| Formula | Symmetry | Theory | Remark | Energy relative to the composition-weighted average of NbW and TaW in their Amm2 forms [meV per atom] |
|---|---|---|---|---|
| monoclinic TaNb5W6 | Cm, monoclinic | revPBE | doubtful: it includes the strain energy of another functional's geometry | -0.474 |